Simulation summary

Crystal; Case; Functional; Remark; Result
O-site vacancy in an amorphous InGaZnO4 model cooled at 3 K/ps; number of atoms: 168, sample index: 6; HSE06 (relaxed in HSE06) + transition-state theory with r2SCAN prefactors; "a learned potential made the glass; not checked against measurements"; "log₁₀(D / cm² s⁻¹) at 100 °C for EF = E_CBM, including trapping at q = 0 -20.7; log₁₀(D / cm² s⁻¹) at 200 °C for EF = E_CBM, including trapping at q = 0 -16.6; log₁₀(D / cm² s⁻¹) at 300 °C for EF = E_CBM, including trapping at q = 0 -14.0; log₁₀(D / cm² s⁻¹) at 400 °C for EF = E_CBM, including trapping at q = 0 -12.2"
oxygen vacancy in amorphous Ga–Zn–O (Ga:Zn = 2:1); number of atoms: 168, sample index: 4; r2SCAN + transition-state theory; "a learned potential made the glass; not checked against measurements"; "log₁₀(D / cm² s⁻¹) at 100 °C for EF = E_CBM, including trapping at q = 0 -22.1; log₁₀(D / cm² s⁻¹) at 200 °C for EF = E_CBM, including trapping at q = 0 -17.5; log₁₀(D / cm² s⁻¹) at 300 °C for EF = E_CBM, including trapping at q = 0 -14.6; log₁₀(D / cm² s⁻¹) at 400 °C for EF = E_CBM, including trapping at q = 0 -12.5"
interstitial H in amorphous In-Ga-Zn-O with an In:Ga:Zn atomic ratio of 1:3:6; number of atoms: 154, sample index: 6; HSE06 (relaxed in HSE06) + transition-state theory with r2SCAN prefactors; "a learned potential made the glass; the activation energy is too high, to judge by measurements"; "base-10 logarithm of the defect diffusivity in cm²/s at 100 °C in the +1 charge state -14.1; base-10 logarithm of the defect diffusivity in cm²/s at 200 °C in the +1 charge state -11.4; base-10 logarithm of the defect diffusivity in cm²/s at 300 °C in the +1 charge state -9.7; base-10 logarithm of the defect diffusivity in cm²/s at 400 °C in the +1 charge state -8.5"
H_i defect in amorphous Ga-Zn oxide, cation ratio Ga:Zn = 1:2; number of atoms: 156, sample index: 1; HSE06 + transition-state theory with r2SCAN prefactors; "a learned potential made the glass; the activation energy is too high, to judge by measurements"; "base-10 logarithm of the defect diffusivity in cm²/s at 100 °C in the +1 charge state -18.0; base-10 logarithm of the defect diffusivity in cm²/s at 200 °C in the +1 charge state -14.6; base-10 logarithm of the defect diffusivity in cm²/s at 300 °C in the +1 charge state -12.4; base-10 logarithm of the defect diffusivity in cm²/s at 400 °C in the +1 charge state -10.9"
interstitial H in amorphous In-Ga-Zn oxide (In:Ga:Zn = 10:1:1); 177-atom sample no. 6; HSE06 + transition-state theory with r2SCAN prefactors; "a learned potential made the glass; the activation energy is too high, to judge by measurements"; "base-10 logarithm of the defect diffusivity in cm²/s at 100 °C in the +1 charge state -17.7; base-10 logarithm of the defect diffusivity in cm²/s at 200 °C in the +1 charge state -14.2; base-10 logarithm of the defect diffusivity in cm²/s at 300 °C in the +1 charge state -11.9; base-10 logarithm of the defect diffusivity in cm²/s at 400 °C in the +1 charge state -10.4"
oxygen vacancy in 3:2:1 amorphous In-Ga-Zn oxide (In:Ga:Zn cation ratio); number of atoms: 174, sample index: 2; DD-PBE0 + transition-state theory with r2SCAN prefactors; "a learned potential made the glass; not checked against measurements; the highest saddle's energy is only estimated; corrected for the glass's own relaxation"; "base-10 logarithm of the defect diffusivity in cm²/s at 100 °C in the +2 charge state -20.1; base-10 logarithm of the defect diffusivity in cm²/s at 200 °C in the +2 charge state -15.9; base-10 logarithm of the defect diffusivity in cm²/s at 300 °C in the +2 charge state -13.2; base-10 logarithm of the defect diffusivity in cm²/s at 400 °C in the +2 charge state -11.4"
interstitial H in amorphous In-Ga-Zn-O with an In:Ga:Zn atomic ratio of 1:4:1; number of atoms: 174, sample index: 8; HISS + transition-state theory with r2SCAN prefactors; "a learned potential made the glass; the activation energy is too high, to judge by measurements"; "log₁₀(D / cm² s⁻¹) at 100 °C for EF = E_CBM, including trapping at q = -1 -24.3; log₁₀(D / cm² s⁻¹) at 200 °C for EF = E_CBM, including trapping at q = -1 -19.3; log₁₀(D / cm² s⁻¹) at 300 °C for EF = E_CBM, including trapping at q = -1 -16.0; log₁₀(D / cm² s⁻¹) at 400 °C for EF = E_CBM, including trapping at q = -1 -13.6"
interstitial H in amorphous In-Ga-Zn-O with an In:Ga:Zn atomic ratio of 1:3:2; number of atoms: 168, sample index: 8; HSE06 + transition-state theory with r2SCAN prefactors; "a learned potential made the glass; the activation energy is too high, to judge by measurements"; "log₁₀(D / cm² s⁻¹) at 100 °C for EF = E_CBM, including trapping at q = -1 -17.3; log₁₀(D / cm² s⁻¹) at 200 °C for EF = E_CBM, including trapping at q = -1 -13.9; log₁₀(D / cm² s⁻¹) at 300 °C for EF = E_CBM, including trapping at q = -1 -11.8; log₁₀(D / cm² s⁻¹) at 400 °C for EF = E_CBM, including trapping at q = -1 -10.3"
interstitial H in amorphous In-Ga-Zn oxide (In:Ga:Zn = 5:1:6); 162-atom sample no. 5; HSE06 (relaxed in HSE06) + transition-state theory with r2SCAN prefactors; "a learned potential made the glass; the activation energy is too high, to judge by measurements"; "base-10 logarithm of the defect diffusivity in cm²/s at 100 °C in the +1 charge state -15.7; base-10 logarithm of the defect diffusivity in cm²/s at 200 °C in the +1 charge state -12.7; base-10 logarithm of the defect diffusivity in cm²/s at 300 °C in the +1 charge state -10.7; base-10 logarithm of the defect diffusivity in cm²/s at 400 °C in the +1 charge state -9.4"
H_i defect in amorphous In-Zn oxide, cation ratio In:Zn = 5:1; number of atoms: 174, sample index: 6; HSE06 + transition-state theory with r2SCAN prefactors; "a learned potential made the glass; the activation energy is too high, to judge by measurements"; "base-10 logarithm of the defect diffusivity in cm²/s at 100 °C in the +1 charge state -18.3; base-10 logarithm of the defect diffusivity in cm²/s at 200 °C in the +1 charge state -14.6; base-10 logarithm of the defect diffusivity in cm²/s at 300 °C in the +1 charge state -12.3; base-10 logarithm of the defect diffusivity in cm²/s at 400 °C in the +1 charge state -10.6"
H_i defect in amorphous In-Ga oxide, cation ratio In:Ga = 1:5; number of atoms: 180, sample index: 1; DD-PBE0 + transition-state theory with r2SCAN prefactors; "a learned potential made the glass; the activation energy is too high, to judge by measurements"; "base-10 logarithm of the defect diffusivity in cm²/s at 100 °C in the +1 charge state -20.4; base-10 logarithm of the defect diffusivity in cm²/s at 200 °C in the +1 charge state -16.3; base-10 logarithm of the defect diffusivity in cm²/s at 300 °C in the +1 charge state -13.7; base-10 logarithm of the defect diffusivity in cm²/s at 400 °C in the +1 charge state -11.9"
oxygen vacancy in 2:1:2 amorphous In-Ga-Zn oxide (In:Ga:Zn cation ratio); number of atoms: 161, sample index: 7; HSE06 + transition-state theory with r2SCAN prefactors; "a learned potential made the glass; not checked against measurements; the highest saddle's energy is only estimated"; "base-10 logarithm of the defect diffusivity in cm²/s at 100 °C in the +2 charge state -19.0; base-10 logarithm of the defect diffusivity in cm²/s at 200 °C in the +2 charge state -15.1; base-10 logarithm of the defect diffusivity in cm²/s at 300 °C in the +2 charge state -12.6; base-10 logarithm of the defect diffusivity in cm²/s at 400 °C in the +2 charge state -10.9"
oxygen vacancy in 5:1:3 amorphous In-Ga-Zn oxide (In:Ga:Zn cation ratio); number of atoms: 168, sample index: 6; HSE06 (relaxed in HSE06) + transition-state theory with r2SCAN prefactors; "a learned potential made the glass; not checked against measurements"; "base-10 logarithm of the defect diffusivity in cm²/s at 100 °C in the +2 charge state -17.3; base-10 logarithm of the defect diffusivity in cm²/s at 200 °C in the +2 charge state -13.6; base-10 logarithm of the defect diffusivity in cm²/s at 300 °C in the +2 charge state -11.2; base-10 logarithm of the defect diffusivity in cm²/s at 400 °C in the +2 charge state -9.6"
oxygen vacancy in 4:2:3 amorphous In-Ga-Zn oxide (In:Ga:Zn cation ratio); number of atoms: 168, sample index: 1; DD-PBE0 + transition-state theory with r2SCAN prefactors; "a learned potential made the glass; not checked against measurements"; log₁₀(D / cm² s⁻¹) at 400 °C for EF = E_CBM, including trapping at q = 0 -12.3
interstitial H in amorphous In-Ga-Zn oxide (In:Ga:Zn = 1:1:2); 162-atom sample no. 5; HISS + transition-state theory with r2SCAN prefactors; "a learned potential made the glass; the activation energy is too high, to judge by measurements"; "base-10 logarithm of the defect diffusivity in cm²/s at 100 °C in the +1 charge state -19.2; base-10 logarithm of the defect diffusivity in cm²/s at 200 °C in the +1 charge state -15.4; base-10 logarithm of the defect diffusivity in cm²/s at 300 °C in the +1 charge state -13.0; base-10 logarithm of the defect diffusivity in cm²/s at 400 °C in the +1 charge state -11.3"
oxygen vacancy in 3:1:2 amorphous In-Ga-Zn oxide (In:Ga:Zn cation ratio); number of atoms: 168, sample index: 2; r2SCAN + transition-state theory; "a learned potential made the glass; not checked against measurements"; "log₁₀(D / cm² s⁻¹) at 100 °C for EF = E_CBM, including trapping at q = 0 -22.6; log₁₀(D / cm² s⁻¹) at 200 °C for EF = E_CBM, including trapping at q = 0 -18.3; log₁₀(D / cm² s⁻¹) at 300 °C for EF = E_CBM, including trapping at q = 0 -15.4; log₁₀(D / cm² s⁻¹) at 400 °C for EF = E_CBM, including trapping at q = 0 -13.4"
an O vacancy in amorphous Ga-Zn oxide (Ga:Zn = 1:1); mean over samples; DD-PBE0 + transition-state theory with r2SCAN prefactors; "a learned potential made the glass; not checked against measurements"; "base-10 logarithm of the defect diffusivity in cm²/s at 100 °C in the +2 charge state -25.9; base-10 logarithm of the defect diffusivity in cm²/s at 200 °C in the +2 charge state -20.6; base-10 logarithm of the defect diffusivity in cm²/s at 300 °C in the +2 charge state -17.2; base-10 logarithm of the defect diffusivity in cm²/s at 400 °C in the +2 charge state -14.9"
an O vacancy in amorphous In-Ga oxide (In:Ga = 1:1); mean over samples; DD-PBE0 + transition-state theory with r2SCAN prefactors; "a learned potential made the glass; not checked against measurements"; "log₁₀(D / cm² s⁻¹) at 100 °C for EF = E_CBM, including trapping at q = 0 -24.3; log₁₀(D / cm² s⁻¹) at 200 °C for EF = E_CBM, including trapping at q = 0 -19.3; log₁₀(D / cm² s⁻¹) at 300 °C for EF = E_CBM, including trapping at q = 0 -16.1; log₁₀(D / cm² s⁻¹) at 400 °C for EF = E_CBM, including trapping at q = 0 -13.8"
oxygen vacancy in amorphous Ga–Zn–O (Ga:Zn = 5:1); number of atoms: 174, sample index: 6; r2SCAN + transition-state theory; "a learned potential made the glass; not checked against measurements"; "base-10 logarithm of the defect diffusivity in cm²/s at 100 °C in the +2 charge state -25.2; base-10 logarithm of the defect diffusivity in cm²/s at 200 °C in the +2 charge state -19.8; base-10 logarithm of the defect diffusivity in cm²/s at 300 °C in the +2 charge state -16.3; base-10 logarithm of the defect diffusivity in cm²/s at 400 °C in the +2 charge state -13.9"
oxygen vacancy in 1:2:1 amorphous In-Ga-Zn oxide (In:Ga:Zn cation ratio); mean value over samples; DD-PBE0 + transition-state theory with r2SCAN prefactors; "a learned potential made the glass; not checked against measurements"; "log₁₀(D / cm² s⁻¹) at 100 °C for EF = E_CBM, including trapping at q = 0 -31.8; log₁₀(D / cm² s⁻¹) at 200 °C for EF = E_CBM, including trapping at q = 0 -25.2; log₁₀(D / cm² s⁻¹) at 300 °C for EF = E_CBM, including trapping at q = 0 -20.9; log₁₀(D / cm² s⁻¹) at 400 °C for EF = E_CBM, including trapping at q = 0 -17.9"
an O vacancy in amorphous In-Zn oxide (In:Zn = 1:3); 153-atom sample no. 1; r2SCAN + transition-state theory; "a learned potential made the glass; not checked against measurements"; "base-10 logarithm of the defect diffusivity in cm²/s at 100 °C in the +2 charge state -12.7; base-10 logarithm of the defect diffusivity in cm²/s at 200 °C in the +2 charge state -10.4; base-10 logarithm of the defect diffusivity in cm²/s at 300 °C in the +2 charge state -9.0; base-10 logarithm of the defect diffusivity in cm²/s at 400 °C in the +2 charge state -8.1"
interstitial H in amorphous In-Ga oxide (In:Ga = 1:2); 180-atom sample no. 4; DD-PBE0 + transition-state theory with r2SCAN prefactors; "a learned potential made the glass; the activation energy is too high, to judge by measurements"; "base-10 logarithm of the defect diffusivity in cm²/s at 100 °C in the +1 charge state -22.4; base-10 logarithm of the defect diffusivity in cm²/s at 200 °C in the +1 charge state -18.1; base-10 logarithm of the defect diffusivity in cm²/s at 300 °C in the +1 charge state -15.2; base-10 logarithm of the defect diffusivity in cm²/s at 400 °C in the +1 charge state -13.2"
oxygen vacancy in amorphous In–Zn–O (In:Zn = 1:5); number of atoms: 150, sample index: 2; DD-PBE0 + transition-state theory with r2SCAN prefactors; "a learned potential made the glass; not checked against measurements; a lower path may be missing"; "base-10 logarithm of the defect diffusivity in cm²/s at 100 °C in the +2 charge state -24.4; base-10 logarithm of the defect diffusivity in cm²/s at 200 °C in the +2 charge state -19.3; base-10 logarithm of the defect diffusivity in cm²/s at 300 °C in the +2 charge state -16.0; base-10 logarithm of the defect diffusivity in cm²/s at 400 °C in the +2 charge state -13.7"
an O vacancy in amorphous Ga-Zn oxide (Ga:Zn = 1:5); 150-atom sample no. 6; r2SCAN + transition-state theory; "a learned potential made the glass; not checked against measurements; corrected for the glass's own relaxation"; "log₁₀(D / cm² s⁻¹) at 100 °C for EF = E_CBM, including trapping at q = 0 -18.2; log₁₀(D / cm² s⁻¹) at 200 °C for EF = E_CBM, including trapping at q = 0 -14.7; log₁₀(D / cm² s⁻¹) at 300 °C for EF = E_CBM, including trapping at q = 0 -12.4; log₁₀(D / cm² s⁻¹) at 400 °C for EF = E_CBM, including trapping at q = 0 -10.8"